Compound	Space group	Case	Theory	Median of the energy distribution of optical transitions [eV]
AlNaRb2Cl6	Fm-3m	-	r2SCAN	10.88
LiMg2NS	P4/mmm	-	HSE06+BSE	5.472
InAuBa2O4	P4/mmm	-	PBEsol	6.496
MgRbCsSe2	I-4m2	-	PBEsol	4.480
InNaRb2Cl6	Fm-3m	-	PBEsol	9.086
bismuth vanadate (BiVO4)	C2	-	vdW-DF2	6.171
Rb2NaKSe2	P4mm	-	HSE06+BSE	4.072
cesium iodate (CsIO3)	Pmn21	-	r2SCAN	8.740
Ge6SiO8	F-43m	-	r2SCAN	6.721
HgLi2Te2	I4/mmm	-	PBEsol	3.810
NaAgF2	P63/mmc	-	r2SCAN	9.720
Ag2PbSe2	I4/mmm	-	r2SCAN	2.714
Be4TeO3	Amm2	-	SOGGA11-X	9.549
RbIO3	Pmn21	on the lattice of CsIO3	PBEsol	6.920
potassium peroxide (KO)	P42/mnm	-	MS2	9.652
KSrSb	P4/nmm	on the lattice of KCaSb	r2SCAN	3.861